{"compound": "Si2CN4", "space_group": "Aea2", "system": "+1% uniaxial strain along [010]", "method": "GFN1-xTB (tight binding)", "theoretical band gap [eV]": 3.77}